DFT results

compound, symmetry, case, observed, method, remark, result
Cs2Cd2AsBi, P4mm, "neutral As vacancy, 24-atom cell, from the pure elements", -, HSE06, doubtful: it includes the strain energy of another functional's geometry, formation energy E_f 2.3 eV
RuAgO₄, C2/c, "Co incorporated on the Ru sublattice (CoRu), 1/4 substitution", -, PBEsol, -, substitutional energy 1.8 eV
MgPSe3, R-3, -, -, HSEsol, -, theoretical min. direct gap 3.000 eV
Ca₂MgO₃(001) surface, Immm, 14.6 Å thick film, -, r²SCAN+D4, -, electron affinity 1.0 eV
monoclinic double perovskite Sr₂InNbO₆, -, "Zr incorporated on the Nb sublattice (ZrNb), 1/4 substitution", -, r²SCAN+D3(BJ)-ATM, -, theoretical largest gap near EF 4.165 eV; theoretical HOMO-LUMO energy gap ΔEHL 0.000 eV
Pb₂SSe, Cm, -, -, r²SCAN+rVV10, -, enthalpy of formation -0.7 eV/atom
SrMg₂Zn₂(100) surface, I4/mmm, 13.3 Å thick film, -, r²SCAN, -, mean distance to the closest neighbouring atom 2.793 Å; film thickness (nucleus to nucleus) 10.88 Å; minimum atomic pair distance r_min 2.490 Å
La₂PtSe, R3̄m, -, -, PET-OMAD-S (machine-learned potential), -, elastic tensor component C44 12.44 GPa; Poisson's ratio (Voigt–Reuss–Hill average) 0.415; vL (polycrystal) 3.279 km/s; aggregate shear-wave velocity VS 1.249 km/s; θD^el 139.7 K
RbAlPH(112̄0) surface, P6₃mc, 7.9 Å thick film, -, WC, -, ionization potential (IP) 3.2 eV
lithium tetrathiophosphate, Pmn2₁, "I incorporated on the S sublattice (IS) (site 2 of 3), 1/16 substitution", -, PBEsol, -, substitutional energy 1.1 eV
SmCo₂B₂, I4/mmm, -, a = 3.58 Å (298 K), PBEsol, -, cell parameter a 3.530 Å; c lattice constant 9.797 Å; volumetric mass density 7.885 g/cm³; mean distance to the closest neighbouring atom 2.162 Å; minimum atomic pair distance r_min 1.962 Å
HfZrTiN2, Cm, -, -, r²SCAN+rVV10, doubtful: it includes the strain energy of another functional's geometry, enthalpy of formation -1.7 eV/atom
NbV₅C₄, P4/m, -, -, PBEsol, -, V/N 10 Å³/atom
Sc₂InN₃, P2/m, "neutral In-on-Sc antisite defect (InSc) (site 1 of 3), 24-atom supercell, referenced to the pure elements", -, HSE06, doubtful: it includes the strain energy of another functional's geometry, formation energy E_f 4.7 eV
NaSe, P63/mmc, -, -, r²SCAN, -, bulk modulus 25 GPa
Nb₃Co₃GeSi₂, P6̄, "Ga incorporated on the Si sublattice (GaSi) (next to 3 Co and 6 Nb), dopant: Ga, 25%", -, LDA, -, density of states within about 0.4 eV of the Fermi energy 0.895 states/eV per atom; total spin magnetic moment of the cell 0.000 μ_B; maximum site-projected spin moment 0.000 μ_B
fergusonite gadolinium orthotantalate, C2/c, "La incorporated on the Gd sublattice (LaGd), 1/4 substitution", -, PBEsol, -, cell parameter a 7.046 Å; length of lattice vector b 11.10 Å; c lattice constant 5.081 Å; mean dopant–neighbour distance over the 8 closest atoms 2.454 Å; per-atom volume change ΔV/V0 2.233 %
La2BiSbO4Te2, Amm2, -, -, HSE06, -, enthalpy of formation -2.0 eV/atom
Tl2MnBr2Cl4, I4/mmm, -, -, PBEsol, doubtful, harmonic average of the effective mass of holes over crystal directions 0.961 m0
Ba₂Bi₂O₂Te₃, C2/m, "neutral vacancy on the Ba sublattice (VBa), 27-atom host supercell", -, HSE06, -, theoretical largest gap near EF 1.676 eV; theoretical HOMO-LUMO energy gap ΔEHL 0.000 eV
CuHg2BS4, I-4, "(100) surface, 10.9 Å film", -, r²SCAN, -, electron affinity 5.1 eV
Pt₃Sn₄, R3̄m, "neutral vacancy on the Sn sublattice (VSn) (7-fold site), 28-atom supercell, Sn-rich conditions", -, PET-MAD-S 1.6 (machine-learned potential), -, formation energy E_f 1.2 eV
PdCrO₄(110) surface, I4₁md, 6.7 Å thick film, -, r²SCAN, -, ionization potential (IP) 6.5 eV
HfZr2Se3Te3, Cm, -, -, LDA, -, density of states within about 0.4 eV of the Fermi energy 0.264 states/eV per atom